Simulation summary

## Ir (Fm-3m), free-standing 0.68 nm thick (110) film, 5 atomic layers
RPBE on rescaled r2SCAN geometries results
remark: functionals differ widely on its moments
density of states at the Fermi level: 1.80 states/(eV atom)

## Al3Lu (Pm-3m), antisite mixing between the sublattices, long-range order parameter 0.00, where 1 is ordered and 0 random
r2SCAN on PBEsol geometries results
remark: the lattice partly rebuilt itself on relaxing; a cell changed shape, which a film might not allow
density of states at the Fermi level: 0.44 states/(eV atom)
energy above the perfect crystal: 0.220 eV/atom

## Rh (Fm-3m), freestanding 0.4-nm-thick (110)-oriented thin film, 3 atomic layers
RPBE on rescaled r2SCAN geometries results
remark: functionals differ widely on its moments
density of states at the Fermi level: 2.14 states/(eV atom)

## Mo (Im-3m), freestanding 0.44-nm-diameter nanowire oriented along the [100] direction, 3 atoms per repeat
PBEsol + non-self-consistent spin-orbit coupling on rescaled r2SCAN geometries results
remark: partly reconstructed from the ideal cut; run without spin, though it may be magnetic
density of states at the Fermi level: 1.58 states/(eV atom)

## MoP (P-6m2), free-standing 1.11 nm thick (0001) film, 7 atomic layers, both faces P-terminated
RPBE on rescaled r2SCAN geometries results
density of states at the Fermi level: 0.364 states/(eV atom)

## Al2Y (Fd-3m), random distribution of yttrium vacancies, 5.9 per 100 lattice sites, or 18% of the Y sites
r2SCAN on PBEsol geometries results
density of states at the Fermi level: 0.46 states/(eV atom)

## Al (Fm-3m), random distribution of interstitial hydrogen, 12.0 per 100 lattice sites
r2SCAN on PBEsol geometries results
density of states at the Fermi level: 0.35 states/(eV atom)

## Ru (P63/mmc), freestanding 2.99-nm-thick (0001)-oriented thin film, 14 atomic layers, with 7.9 O atoms/nm² adsorbed in an ordered layer on the top face
RPBE on rescaled r2SCAN geometries results
remark: a slightly lower magnetic state may exist
density of states at the Fermi level (per atom of the conductor): 0.981 states/(eV atom)

## PtSi (Pnma), antisite mixing between the sublattices, long-range order parameter 0.76, where 1 is ordered and 0 random
r2SCAN on PBEsol geometries results
remark: the perfect host distorts too; the lattice partly rebuilt itself on relaxing; a cell changed shape, which a film might not allow
density of states at the Fermi level: 0.25 states/(eV atom)
energy above the perfect crystal: 0.168 eV/atom

## Mo3Si (Pm-3n), randomly placed Si atoms on Mo sites, 3.1 per 100 lattice sites, or 4% of the Mo sites
LDA on PBEsol geometries results
density of states at the Fermi level: 0.50 states/(eV atom)

## TiSi2 (Fddd), randomly distributed Ge_Si substitutional defects, 6.2 per 100 lattice sites, or 9% of the Si sites
DFT (PBEsol) results
density of states at the Fermi level: 0.38 states/(eV atom)

## Al3Sc (Pm-3m), randomly placed Al atoms on Sc sites, 12.0 per 100 lattice sites, or 48% of the Sc sites
r2SCAN on PBEsol geometries results
density of states at the Fermi level: 0.40 states/(eV atom)

## Au (Fm-3m), freestanding 0.24-nm-thick (111)-oriented thin film, 1 atomic layer
DFT (r2SCAN) results
density of states at the Fermi level: 0.238 states/(eV atom)

## RuAl (Pm-3m), randomly placed F atoms on Ru sites, 2.8 per 100 lattice sites, or 6% of the Ru sites
r2SCAN on PBEsol geometries results
remark: many defects may have changed form on relaxing
density of states at the Fermi level: 0.73 states/(eV atom)

## CoSi (P213), free-standing 0.88 nm thick (100) film, 16 atomic layers, both faces Co/Si-terminated and cut 0.87 Å above the next Co/Si layer
PBEsol on rescaled r2SCAN geometries results
remark: functionals differ widely on its moments
density of states at the Fermi level: 0.841 states/(eV atom)

## amorphous phase of Mo80P20, melt-quenched
DFT (PBEsol) results
remark: a learned potential made the glass
density of states at the Fermi level: 0.75 states/(eV atom)